| Crystal | Space group | Theory | Result |
|---|---|---|---|
| W$_{6}$RuC$_{7}$ | R3m | r2SCAN | net spin moment 0.00 μB/atom |
| fcc Ag(111)/cubic Rb$_{2}$Te(111) junction | - | r2SCAN+rVV10 | shortest interatomic distance across the interface 2.96 angstrom; interface dipole barrier 2.99 eV |